Simulation summary

With DFT (r2SCAN), we obtain for YPdGa2 in Cmcm, orthorhombic a density of 7.58 g/cm³, an energy above competing phases of -35 meV/atom, a cohesive energy of 4.33 eV/atom and a states at Fermi level of 0.38 per eV per atom.
Calculations on Li5Sn in Cmmm, orthorhombic with DFT (r2SCAN) yield a density of 2.31 g/cm³ and a cohesive energy of 2.15 eV/atom.